| Crystal | Space group | System | Functional | Remark | Smallest-magnitude principal value of the ³⁵Cl hyperfine tensor [MHz] | Intermediate-magnitude principal value of the ³⁵Cl hyperfine tensor [MHz] | Largest-magnitude principal value of the ³⁵Cl hyperfine tensor [MHz] |
|---|---|---|---|---|---|---|---|
| 4H-carborundum | P6₃mc, No. 186 | pair made of silicon-site vanadium and carbon-site chlorine, 4H polytype, charge 0, spin 1, on the quasi-cubic site of C and the quasi-cubic site of Si, about Cs symmetry, nucleus: Cl with 2 Si at 2.23 to 2.24 Å and 1 V at 2.35 Å, part of the defect, 2.35 Å from the atom with the most spin | HSE06 | the isotropic part lacks core polarization; in a test radical the isotropic part was over 25% off the all-electron value | -1.37 | -2.37 | -4.85 |